{"compound": "cobalt monogermanide", "space_group": "P6₃/mmc", "system": "initial space group P63/mmc", "method": "DFT (LDA)", "remark": "doubtful: it includes the strain energy of another functional's geometry", "E_form [eV/atom]": -0.3}
{"compound": "SrAu₂GeS₂Se₂", "space_group": "P1", "method": "DFT-HSE06", "E_form [eV/atom]": -0.8}
{"compound": "Sr2Ca2PBiO", "space_group": "I4mm", "method": "DFT-r2SCAN", "E_form [eV/atom]": -1.8}
{"compound": "V₂Au₃", "space_group": "I4/mmm", "method": "PET-MAD-S 1.6 (machine-learned potential)", "E_form [eV/atom]": 0.0}